Within HSE06, Rh2O3 (space group Pbcn) is found to have a calculated band-gap energy of 2.6 eV. In the lab, Rh2O3 (I, R-3c) shows a band gap of 1.4 eV.

Within LDA, a Cd-on-Au substitution (Cd_Au) in NbAu2 (space group P6/mmm, hexagonal) (1 of 18 replaced) (remark: doubtful: it includes the strain energy of another functional's geometry) is found to have a substitution energy of 0.7 eV.

Si substituting for P (next to 1 Al and 3 Ga) in Ga2Al3N3P2 (space group R3m) (1 in 8) was studied in r²SCAN+SOC, where its N(E) within ~0.4 eV of E_F equals 0.090 states/eV per atom.

LaAu2 (space group Imma, orthorhombic) was studied in r²SCAN, where its lattice parameter a equals 4.725 Å, its lattice parameter b equals 7.412 Å, its unit cell dimension c equals 8.302 Å, its crystal density equals 12.17 g/cm3, its nearest-neighbor distance averaged over all atoms equals 2.930 Å and its minimum atomic pair distance r_min equals 2.748 Å.

Within HSE12s, Hf substituting for Zr in a sheet of ZrTiS4 (1 in 6) is found to have a conduction band minimum below the vacuum level of 5.5 eV.

Within r²SCAN, YNi4GaAl2(11-20) surface (space group R-3m, rhombohedral) (10.0 Å thick) is found to have an E_vac − E_F of 4.4 eV.

Within r²SCAN, NiAgRuCu2Al5 (space group Cm, monoclinic) is found to have a V/N of 14 A^3/atom.

VWRu2Ni4Si10 (space group C2, monoclinic) was studied in r²SCAN-L, where its N(E) within ~0.4 eV of E_F equals 0.300 states/eV per atom.

MgPb2S2Se(10-10) surface (space group P-3m1, trigonal) (14.0 Å thick) was studied in r²SCAN, where its calculated direct band gap equals 1.410 eV.

The (010) surface of Cd4HgSeTe4 (space group Cm) (9.1 Å film) was studied in r²SCAN+SOC (remark: doubtful: it includes the strain energy of another functional's geometry), where its surface energy equals 0.2 J m-2.

Within r²SCAN, Hf2ZrC2N (space group P3m1, trigonal) is found to have a N(E) within ~0.4 eV of E_F of 0.154 states/eV per atom.

Ag2CuAlSe4 (space group I-4, tetragonal) was studied in LDA, where its N(E) within ~0.4 eV of E_F equals 0.610 states/eV per atom.

FeNi5 (space group Cmmm, orthorhombic) was studied in HSE06, where its N(E) within ~0.2 eV of E_F equals 0.266 states/eV per atom, its spin polarization near E_F equals -27.11 % and its maximum spin magnetic moment on a single atom equals 3.448 μB.

Pd substituting for Ir in Ba3IrC3N3 (space group P63/m) (1 in 4) was studied in HSE06, where its calculated largest E_g near the Fermi energy equals 0.758 eV and its calculated highest occupied to lowest unoccupied eigenvalue gap equals 0.000 eV.

Within GGA-PBEsol, Fe5Co (space group P4/mmm, tetragonal) is found to have a N(E) within ~0.4 eV of E_F of 0.843 states/eV per atom, a spin polarization near E_F of 12.52 % and a maximum spin magnetic moment on a single atom of 2.509 μB.

Neutral antisite Sc on the Ga sublattice (Sc_Ga) in Sc2Ga2GeO8 (space group C2/m, monoclinic) (cell size N_atoms = 26) was studied in evGW0@PBEsol, where its calculated largest E_g near the Fermi energy equals 5.448 eV and its calculated highest occupied to lowest unoccupied eigenvalue gap equals 5.448 eV.